DFT results

At the ωB97M-V//ωB97X-D3(BJ) level, the gas-phase ion-pair formation e⁻ + MoMeF2 → MoF2⁻ + CH3⁺ + e⁻ (remark: not checked against measurements; a ground state's spin is unsure) shows an E_th (thermochemical, 0 K) of 11.09 eV.
At the r2SCAN with semicore states level, an O atom (bonded to 1 In and 2 Ga at 1.90 to 2.06 Å) in amorphous ternary oxide containing indium and gallium in a mole ratio of 2 to 1 (pristine, quenched model 2) (remark: such values missed their lab check; a learned potential made the glass) shows a ¹⁷O quadrupole coupling constant (C_Q) of 4.72 MHz.
At the B2GP-PLYP-D3(BJ)//ωB97X-D3(BJ) level, gas-phase AlH2(NiPr2) fragmentation yielding AlH2 and NiPr2 (remark: not checked against measurements) shows a bond dissociation energy at 0 K of 4.00 eV.
According to harmonic transition-state theory on r2SCAN+rVV10//rev-vdW-DF2, the surface reaction Co(CO)(NO)_ads → Co(NO)_ads + CO_ads at the Co/Si-terminated (100) surface of CoSi (remark: the same calculation in rev-vdW-DF2 missed its lab check on barriers; the slab's lower magnetic state isn't used) has a log10(k_1/s⁻¹), forward step, T = 200 °C of 8.6, a log10(k_1/s⁻¹), forward step, T = 300 °C of 9.4, a log10(k_1/s⁻¹), forward step, T = 400 °C of 10.0 and a log10(k_rev/s⁻¹) at 300 °C, per site at unit coverages of 10.0.
At the r²SCAN level, an In atom (with a share of the trapped electrons; neighbours O at 2.12, 2.15, 2.18 and 2.62 Å; nearest metal In at 2.72 Å; 2.85 Å from the defect) at interstitial H (charge -1; as a hydroxyl; nearest metals Ga at 2.4 Å, In at 2.5 Å, In at 2.8 Å, Ga at 2.9 Å and Ga at 3.0 Å) in amorphous ternary oxide containing indium and gallium in a mole ratio of 1 to 2 (remark: such values missed their lab check, which had only other elements; a learned potential made the glass; it may ionize in a larger cell; metals trap two of the electrons, and in HSE06 such forms are almost never as stable as charge +1) shows a ¹¹⁵In quadrupolar coupling constant C_Q of -272 MHz and a η (EFG) of 0.43.
According to r2SCAN on HSE06 geometries, Ag_Si in low quartz (silicon dioxide) (charge -2, spin 1/2, about C2 symmetry, nucleus: O with 1 Si at 1.55 Å and 1 Ag at 2.19 Å, 2.19 Å from the atom with the most spin, mean of 2 alike) (remark: in a test radical the isotropic part was over 25% off the all-electron value) has an a_iso(¹⁷O) of -42.4 MHz and a uniaxial hyperfine constant b of the oxygen-17 nucleus (A∥ = a + 2b) of -14.8 MHz.
At the r2SCAN+rVV10 level, single Zr atom on freestanding monolayer h-BN with one N vacancy (adsorption from the upper side, relaxed) shows a Q_B(Zr) of 0.93 e, a Hirshfeld spin moment of Zr of 0.68 μB, a total magnetic moment of 1 μB and a r_min(Zr–B) of 2.28 angstrom.
At the scalar-relativistic r2SCAN level, an isolated pair of neutral C and Cu atoms (lowest electronic state found) shows a gap from the lowest to the next electron configuration found with the atoms 0.45 Å apart of 0.03 eV, a gap from the lowest to the next electron configuration found with the atoms 1.1 Å apart of 0.86 eV, a gap from the lowest to the next electron configuration found with the atoms 1.2 Å apart of 0.64 eV, a gap from the lowest to the next electron configuration found with the atoms 1.3 Å apart of 0.44 eV, a gap from the lowest to the next electron configuration found with the atoms 1.4 Å apart of 0.29 eV and a gap from the lowest to the next electron configuration found with the atoms 1.5 Å apart of 0.17 eV.
At the collision-limit rate theory on ωB97M-V//ωB97X-D3(BJ) level, gas-phase ligand exchange between MoI4 and Al(CH3)2Cl to form MoClI3 and Al(CH3)2I (remark: not checked against measurements; no saddle was found, and the real rate may be far lower) shows a decadic logarithm of an upper limit on the reaction rate constant in cm³ per molecule per second at 100 °C in the high-pressure limit of -11.3, a decadic logarithm of an upper limit on the reaction rate constant in cm³ per molecule per second at 200 °C in the high-pressure limit of -10.8, a decadic logarithm of an upper limit on the reaction rate constant in cm³ per molecule per second at 300 °C in the high-pressure limit of -10.4 and a decadic logarithm of an upper limit on the reaction rate constant in cm³ per molecule per second at 400 °C in the high-pressure limit of -10.1.
At the PBEsol level, w-AlN:(Zn,O) with Zn substituting 8.33% of cations and O substituting 8.33% of anions (stress-free, one Al44Zn4N44O4 SQS, homogeneous ferroelectric reversal along the path through the layered-hexagonal nonpolar reference) (remark: the same calculation in r2SCAN+rVV10 missed its lab check; real films switch at far lower fields) shows an intrinsic E_c from the steepest slope of the path (forward) of 27.3 MV/cm and an ideal coercive field from the steepest point of the switching energy profile, backward of 26.2 MV/cm.
According to r2SCAN with a full core hole, an O atom (neighbours In at 2.07 Å (which has 6 O), In at 2.10 Å (6 O), In at 2.17 Å (6 O)) in amorphous In2O3 (defect-free, quenched sample 4, 1 eV broadening, energy scale calibrated to ZnO's measured peak) (remark: not checked against measurements; a learned potential made the glass) has a X-ray absorption cross-section σ at O K-edge peak 1 of 3 of 0.86 Mb, an O K-edge absorption cross section at the 2nd of 3 peaks of 0.93 Mb and a peak absorption cross section σ_peak at the oxygen K edge (3rd peak out of 3) of 0.30 Mb.
According to ωB97M-V//ωB97X-D3(BJ), gaseous FeBr (name: iron monobromide) (remark: a ground state's spin is unsure) has an electronic energy difference E(quartet) − E(sextet) of -0.17 eV.
According to RPBE//rev-vdW-DF2, CO adsorbed on the Ir(111) surface precovered with 4.8 × 10^14 CH3C/cm² (surface cell area 1.03 nm²) (remark: the same calculation in rev-vdW-DF2 missed its lab check on clean surfaces) has an E_ads (negative if bound) of -1.53 eV and a change in adsorption energy relative to the clean surface (positive = weaker binding) of 0.27 eV.
At the r2SCAN+rVV10 level, polar orthorhombic (Pca21) ZrO2 with Lu on 6.25% of the cation sites and compensating vacancies on 1.56% of the O sites (stress-free, one quasi-random Zr30Lu2O63 cell, uniform polarization reversal with the polar and spacer layers swapping roles) shows a mean displacement of the anion sublattice relative to the cation sublattice of 0.532 angstrom and an anion effective charge Z_eff averaged over its displacement of -1.97 e.
According to transition-state theory on r2SCAN+rVV10, the reaction Mo(CO)6 → Mo(CO)5* + CO at a full inhibitor layer of pivalic acid (bound by tBuCOOH + NH2* → C5H9O2* + NH3; 3.4 per nm²) on amorphous Si3N4 with 4.3 NH2 and 4.3 NH per nm² (1.16 nm² cell, gas at 10 Pa) (remark: not checked against measurements; from a constrained structure, not a true saddle; its edge-sharing tetrahedra may be unusually reactive; one patch of a glass that a learned potential made; the slab has a lower form; with estimated vibrations) has a log10(ν / s⁻¹) of the reaction out of the adsorbed state at 250 °C of 12.2 and a log10 k_fwd (k_fwd in s⁻¹, adsorbed reactant) at 250 °C of -44.1.
At the HSE06 (partly with r2SCAN force constants) + T-matrix and Boltzmann transport level, Al_Si in 4H-silicon carbide (4H, hexagonal silicon site, -1 charge state, defect density 1e20 cm⁻³, electron-phonon scattering neglected, isotropic average) (remark: the same calculation in r2SCAN missed its lab check on dopants that give free carriers; the defect's scattering is probably a little low) shows a κ_L (300 K, boundary MFP 20 nm) of 31.4 W/(m K), a κ_L (300 K, boundary MFP 100 nm) of 87.6 W/(m K) and a κ_L (300 K, boundary MFP 1000 nm) of 216 W/(m K).
According to rev-vdW-DF2, the reaction MoF* → Mo* + F* on Si-terminated Mo3Si(110) (remark: this method puts whole depositions too far uphill) has a ΔE of reaction with adsorbates at infinite separation of 0.46 eV.
At the LAK on r2SCAN geometries level, Cl-doped β-Ga2O3 (C2/m, 5.56% of O sites substituted, 3.2×10²¹ cm⁻³) (periodic array of neutral dopants, site beside 3 Ga (1 of them tetrahedral), at the undoped r2SCAN lattice, no spin-orbit coupling) (remark: the same calculation in HSE06 missed its lab check) shows a ΔE_BM (pristine host, rigid-band model, equal electron density) of 1.893 eV, an optical effective mass for the same electron doping modeled by a rigid Fermi-level shift in the undoped host of 0.587 m_0 and an unscreened plasmon energy of the undoped host at matched electron density in the rigid-band approximation (RBA) of 2.73 eV.
At the HSE06 on r2SCAN geometries level, an H on metal at an O vacancy holding two H (charge +2) in amorphous oxide with a metal composition of In:Ga:Zn = 1:1:4 (remark: such values missed their lab check, which had only other elements; a learned potential made the glass) shows a ²H quadrupole coupling e²qQ/h (C_Q), average magnitude over 4 sites of 0.051 MHz, a lower end of the range of ²H C_Q magnitudes at 4 sites of 0.043 MHz, a largest ²H NMR quadrupolar coupling magnitude C_Q in a set of 4 sites of 0.062 MHz and a standard deviation (1σ) of the magnitude of the ²H quadrupolar coupling constant C_Q over 4 sites of 0.008 MHz.
According to ωB97M-V without VV10//ωB97X-D3(BJ), gaseous RhCl(OH) (name: chloro(hydroxo)rhodium) has a μ_tot of 2.28 D.
According to r2SCAN+rVV10, the polar Pca2₁ phase of HfO2 with 12.5 cat.% Gd and compensating vacancies on 3.12% of O sites ((001) layer biaxially strained by +2%, one Hf28Gd4O62 quasirandom cell, no configurational averaging) has a V per cation of 35.03 Å3, a ⟨δ_polar⟩ of the anions from fluorite sites of 0.232 angstrom and an average biaxial film stress σ_f (compressive negative) of 7.4 GPa.
At the HSE06 on r2SCAN geometries level, a Zn atom (bonded to 4 O at 1.89 to 2.04 Å) in low-density a-InGaZnO4 model with ρ = 4.75 g·cm⁻³ (pristine, quenched model 5) (remark: such values missed their lab check; a learned potential made the glass) shows a C_Q (e²qQ/h) of ⁶⁷Zn of 21.2 MHz.
According to PBEsol, the polar Pca2₁ phase of Hf0.5Zr0.5O2 with 6.25 cat.% Al and compensating vacancies on 1.56% of O sites ((001) thin film, -3% epitaxial strain, one Hf15Zr15Al2O63 SQS supercell, lowest unconstrained path found for ferroelectric switching of 32 f.u.) (remark: not checked against measurements) has a ΔE_sw (switching barrier) of 29.7 meV per formula unit.
At the harmonic transition-state theory on optB88-vdW//rev-vdW-DF2 level, the elementary step CHNH* → CNH* + H* at the Al/Ir-terminated (110) surface of IrAl (remark: the same calculation in rev-vdW-DF2 missed its lab check on barriers) shows a log10(k_1/s⁻¹), forward step, T = 200 °C of 2.4, a log10(k_1/s⁻¹), forward step, T = 300 °C of 4.3, a log10(k_1/s⁻¹), forward step, T = 400 °C of 5.7 and a log10(k_rev/s⁻¹) at 300 °C, per site at unit coverages of -1.1.